| crystal | case | theory | remark | result |
|---|---|---|---|---|
| gas-phase reaction SbH2(SMe) → SbH2 + SMe | - | CCSD(T)//PBE0-D3(BJ) | not checked against measurements | bond dissociation enthalpy at 298 K 229.3 kJ/mol |
| gas-phase reaction Ir(mmp)3 → Ir(mmp)2 + mmp | mmp: 1-methoxy-2-methyl-2-propoxo | PBE0-D3(BJ) | not checked against measurements | bond dissociation enthalpy at 298 K 209.9 kJ/mol; reaction entropy at 298 K and 1 bar 239 J/(mol K) |
| the gas-phase reaction BeI2 → BeI + I | - | PBE0-D3(BJ) | not checked against measurements | bond dissociation enthalpy at 298 K 377.2 kJ/mol; reaction entropy at 298 K and 1 bar 127 J/(mol K) |
| the gas-phase reaction Te(OMe)2 → Te(OMe) + OMe | - | PBE0-D3(BJ) | not checked against measurements | bond dissociation enthalpy at 298 K 217.6 kJ/mol; reaction entropy at 298 K and 1 bar 167 J/(mol K) |